- Mn3Ir5 (Cmmm): DFT-r2SCAN manganese 3d occupation number per atom 5.6, centroid of the occupied Mn 3d PDOS (E_F = 0) -3.13 eV, iridium 5d occupation number per atom 7.9, centroid of the occupied Ir 5d PDOS (E_F = 0) -3.58 eV
- C12H13NO6 (P-1): r2SCAN with spin–orbit coupling r2SCAN band gap with spin-orbit coupling 2.84 eV
- Ba2Pt4InBi3 (P-4m2): r2SCAN+rVV10 zz component of the Ba electric-field-gradient tensor in its principal axis system -1.04 ×10²¹ V/m², quadrupole asymmetry parameter for barium 0.74, absolute value of eQV_zz/h at the barium nucleus 5.94 MHz, max. NQR freq. (Ba) 3.23 MHz, zz component of the In electric-field-gradient tensor in its principal axis system -2.16 ×10²¹ V/m², quadrupole asymmetry parameter for indium 0.00
- Ca8Pd2Pt (Cm): DFT-r2SCAN zz component of the Pd electric-field-gradient tensor in its principal axis system -7.84 ×10²¹ V/m², quadrupole asymmetry parameter for palladium 0.42, absolute value of eQV_zz/h at the palladium nucleus 125 MHz, max. NQR freq. (Pd) 36.4 MHz
- Y4NiPd3 (Pm): DFT-r2SCAN interband imaginary permittivity ε″ at 0.5 eV 45, interband imaginary permittivity ε″ at 0.75 eV 47, interband imaginary permittivity ε″ at 1 eV 33, interband imaginary permittivity ε″ at 1.25 eV 25, interband imaginary permittivity ε″ at 1.5 eV 21, interband imaginary permittivity ε″ at 2 eV 16
- HfPd6Cu5 (Cmmm): DFT-r2SCAN density of states at the Fermi energy including spin-orbit interaction 0.33 per eV per atom
- Tl2AsCl5 (I4mm): DFT-r2SCAN r2SCAN gap without SOC 3.34 eV
- Ba3Si3ON5Cl (Cc): DFT-HSE06 calculated min. direct gap 2.78 eV, calculated band gap including spin-orbit coupling 2.78 eV
- C7H6Cl2OS (P212121): r2SCAN+rVV10 absolute value of eQV_zz/h at the sulfur nucleus 31.5 MHz, max. NQR freq. (S) 15.8 MHz
- RaGeO3 (P212121): DFT-r2SCAN formation energy per atom -2.4 eV/atom
- Tl2Po5 (C2/m): r2SCAN+rVV10 wavelength of the reflectance dip 390 nm, reflectivity at the bottom of the spectral dip 50 %
- Nb6SnSb (Pm-3): DFT-r2SCAN density of states at the Fermi energy including spin-orbit interaction 1.11 per eV per atom